Calculated properties

Σ83 (735)[11-2] symmetric tilt grain boundary in rock-salt TiN by r²SCAN => shortest N-N distance 2.37 Å, shortest N-Ti distance 1.94 Å, shortest Ti-Ti distance 2.63 Å
gaseous AsEt2, name: diethylarsenic by ωB97M-V//ωB97X-D3(BJ) => As 4p share of the extra electron's orbital in the relaxed anion 91 %, root-mean-square radius of the extra electron's orbital in the relaxed anion 1.9 Å
the aqueous cleavage of the Si-O bond of Si(OH)3-OHf(OH)3 (a cluster model of a silicate of Hf) by water (helped by H3PO4), 3 further explicit waters, etchant at 1 mol/L, associative path by ωB97M-V/C-PCM//B3LYP-D4 (remark: this method missed its lab check; the change with temperature is unreliable; the metal has fewer neighbors than in many solids, so may react far more easily than its film; the metal may hold too few waters; forms with a further bridge, which can be much lower, were left out) => log10 of the Eyring rate per bond in s⁻¹ (80 °C, 1 mol/L of etchant) -1.0, log10 of the Eyring rate per bond in s⁻¹ (160 °C, 1 mol/L of etchant) 1.3
the fourth intermediate in the aqueous cleavage of the Si-N bond of Si(NH2)F2-NH2 (a cluster model of silicon nitride) by acid hydrolysis with H3O⁺, 3 further explicit waters, etchant at 1 mol/L, associative path; at this point: adduct by ωB97M-V/SMD//B3LYP-D4 => Si-N Wiberg bond order (bond to the leaving group) 0.51, intrinsic atomic orbital charge on the central Si 1.97 e, intrinsic atomic orbital charge on the leaving N -0.78 e, Si-O Wiberg bond order (new bond) 0.79
TaBr₂⁺ + Cl + 2e⁻ channel in electron ionization of gaseous TaClBr₂ by B2GP-PLYP-D3(BJ)//ωB97X-D3(BJ) (remark: not checked against measurements; a ground state's spin is unsure) => thermochemical threshold energy at 0 K 12.27 eV
3C-SiC, silicon-site molybdenum, in the q = +2 charge state by HSE06 (partly with r2SCAN force constants) + T-matrix (remark: not checked against measurements; the defect's scattering is probably a little low; a weak resonance can come from the cell's size; from a small supercell, whose images affect the defect strongly) => resonant phonon-scattering frequency 5.4 THz
AbA-BcB stacking configuration of an R-type MoSe₂-on-WSe₂ bilayer, stacking read from the bottom up, capitals denote anions, lattice-matched by strain, electrostatically doped in a symmetric double-gate geometry, carrier temperature 300 K, ions clamped by rev-vdW-DF2 (remark: not checked against measurements) => share of the carriers on layer 1 from the bottom with 3×10¹³ holes per cm² 0.55, share of the carriers on layer 2 from the bottom with 3×10¹³ holes per cm² 0.45, share of the carriers on layer 1 from the bottom with 1×10¹³ holes per cm² 0.54, share of the carriers on layer 2 from the bottom with 1×10¹³ holes per cm² 0.46, share of the carriers on layer 1 from the bottom with 0.3×10¹³ holes per cm² 0.54, share of the carriers on layer 2 from the bottom with 0.3×10¹³ holes per cm² 0.46
product complex of the gas-phase ligand exchange NiCp2 + AlCl3 → NiCpCl + AlCpCl2, 2S+1 = 3 by ωB97X-D3(BJ) => entropy at 298 K and 1 bar relative to the separated reactants -150.9 J/(mol K), Ni-Cl distance (additional bond between the two reactants) 2.44 Å, total Hirshfeld charge on the first reactant's atoms 0.16 e, net spin population on the first reactant's atoms 1.85
O-for-S substitution in suspended single-layer SnS with puckered (phosphorene-like) structure by r2SCAN+rVV10 (remark: depends on the cell's size; not checked against measurements) => formation energy when neutral (from O2 gas and α-S) -1.43 eV
polar orthorhombic HfO₂ (space group Pca2₁), (011) film, εxx = εyy = 0%, lowest unconstrained switching pathway found, 32 f.u. switched by r2SCAN+rVV10 (remark: not checked against measurements) => switching barrier 56.4 meV per formula unit
single ruthenium adatom on Cu(111) whose surface layer is a quarter Sb by r2SCAN+rVV10 (remark: this method missed its lab check on metal adatoms; the added element's arrangement is assumed; one such structure, met by chance) => adsorption energy from the free atom, once it has entered or rearranged the surface -5.253 eV
AlN(0001), with three F for every four top Al atoms, etch step *AlF + *N + HF(g) + H2O(g) → *AlF-F + *N-H + H2O(g) (HF splitting its H-F bond over AlF and N, with H2O as the proton's relay), initial bonds (Å) of one N at the site: Al 1.91, Al 1.93, Al 1.94, Al 1.95, cell area (nm²): 1.00 by HSE06-D3(BJ)//r2SCAN+rVV10 (remark: not checked against measurements; a higher saddle may lie on the way; a lower path may exist; other bonds change too; the polar slab has an unscreened field; the saddle covers only a later part of the step) => activation barrier (from the adsorbed state) 2.69 eV, transition-state energy (relative to the separated reactants) -1.07 eV
methylated amorphous SiO2 (a model of SiOCH), with 2.8 Si-CH3 and 1.4 OH per nm², reaction Co(CO)3(NO) → Co(CO)2(NO)* + CO, 1.45 nm² cell, gas at 10 Pa by transition-state theory on HSE06-D3(BJ)//r2SCAN+rVV10 (remark: not checked against measurements; its electronic state is in doubt; one patch of a glass that a learned potential made; the slab may have a lower form) => Arrhenius activation energy of desorption of the gaseous product (250 °C) 0.33 eV, log10 of the rate constant of desorption of the gaseous product in s⁻¹ (250 °C) 11.5
bare Mo(110) surface, reaction C5H7N2* + H2 → IMe + H* at a full inhibitor layer of 1,3-dimethylimidazol-2-ylidene (bound by IMe → C5H7N2* + ½ H2; 2.6 per nm²), 1.54 nm² surface unit cell by rev-vdW-DF2//r2SCAN+rVV10 (remark: r2SCAN+rVV10 missed its lab check on layers' densities and losses; a lower path may exist; the saddle may be that of another motion) => activation barrier (from the adsorbed state) 0.76 eV, transition-state energy (relative to the separated reactants) 0.67 eV, largest barrier from a minimum on the path itself 1.40 eV
diamond-cubic Ge, vacancy, spin-polarized, total moment 2 μB at charge state -2 and 1 μB at charge state -3 by r²SCAN (remark: the spin is unsure; one charge would lose its carrier to a band; depends on the cell's size; such energies were too low in their lab check) => vertical emission energy if radiative (hole capture at charge -3) 0.45 eV
L21 SnNi₂Mg by GGA-PBEsol (remark: not checked against measurements) => product ρλ of resistivity and mean free path (constant mean free path) 8.13 ×10⁻¹⁶ Ω m²
gaseous Rh(N2), name: (dinitrogen)rhodium by ωB97M-V//ωB97X-D3(BJ) => Rh 4d share of the orbital emptied by vertical ionization 71 %, Rh 5s share of the orbital emptied by vertical ionization 23 %, root-mean-square radius of the orbital emptied by vertical ionization 1.3 Å
ZrSi2-type HfSi₂, r2SCAN cell and atomic positions, with b > a > c by r2SCAN + spin-orbit coupling + Boltzmann transport with a constant relaxation time (remark: the same calculation in r2SCAN missed its lab check on Hall coefficients for a constant mean free path; so anisotropic that a polycrystal's value can lie far from the mean) => ordinary weak-field Hall coefficient at 295 K (negative if electron-like) (field along a) -17.3 ×10⁻¹⁰ m³/C, ordinary weak-field Hall coefficient at 295 K (negative if electron-like) (field along b) -2.10 ×10⁻¹⁰ m³/C, ordinary weak-field Hall coefficient at 295 K (negative if electron-like) (field along c) -18.9 ×10⁻¹⁰ m³/C, ordinary weak-field Hall coefficient at 295 K (negative if electron-like) (averaged over directions) -12.8 ×10⁻¹⁰ m³/C
monoclinic ZnGaInO₄ (#10), oxygen divacancy, cation-ordered cell, pair of O sites: 3 In + 1 Zn neighbours, average bond length 2.12 Å, and 3 In + 1 Zn neighbours, average bond length 2.12 Å, M = 1 μB at charge +1, M = 0 μB at charge 0, metastable structure in charge state 0 by DD-r2SCAN (remark: one charge is never the lowest (negative U); such values missed their lab check) => vertical photoionization energy (electron release from charge 0) 1.57 eV, vertical emission energy if radiative (hole capture at charge 0) 2.51 eV
gas-phase reaction InH2(OEt) → InH2(OH) + C2H4 by ωB97M-V//PBE0-D3(BJ) (remark: not checked against measurements) => reaction enthalpy at 298 K 51.2 kJ/mol, Gibbs energy of reaction at 298 K and 1 bar 8 kJ/mol, Gibbs energy of reaction at 500 K and 1 bar -22 kJ/mol, Gibbs energy of reaction at 700 K and 1 bar -52 kJ/mol
dual cation-doped m-ZrO₂ (P21/c) with La on 6.25% and Al on 6.25% of cation sites and charge-compensating vacancies on 3.12% of O sites, zero stress, one Zr₂₈La₂Al₂O₆₂ special quasirandom structure (SQS) by HSE (remark: not checked against measurements) => theoretical band gap (counting any defect levels) 5.18 eV
W (Im-3m), vacancy of W by r²SCAN (remark: the same calculation in PBEsol missed its lab check) => relaxation volume -5.8 Å³, slope of the formation energy with tensile biaxial strain in the (110) plane 137 meV/%, slope of the formation energy with tensile strain under uniaxial stress along [100] 54 meV/%
bare Ir(111), surface Ir atom (bonded to 9 Ir, and to Si of the adsorbate; 0.1 Å above the adsorbate-free surface's top heavy atom; one of 2 alike) beside intact adsorbed SiF2, coverage 0.98 per nm² by r2SCAN ΔSCF on r2SCAN+rVV10 geometries (remark: its lab check passed, but had no case like this) => core-level Ir 4f7/2 binding energy (from the Fermi level, calibrated to one measured line) 60.39 eV, core-level Ir 4f7/2 binding-energy shift (relative to the substrate's own line) -0.41 eV, initial-state part of the Ir 4f7/2 shift (relative to the substrate's own line) -0.55 eV, final-state (screening) part of the Ir 4f7/2 shift (relative to the substrate's own line) 0.14 eV
cubic Ga₇Pt₃ (#229), structure optimized with r2SCAN by r2SCAN + spin-orbit coupling + Boltzmann transport with a constant relaxation time (remark: the same calculation in r2SCAN missed its lab check on Hall coefficients for a constant mean free path; the mean Hall coefficient's sign depends on the scattering that is assumed) => ordinary weak-field Hall coefficient at 295 K (negative if electron-like) 0.536 ×10⁻¹⁰ m³/C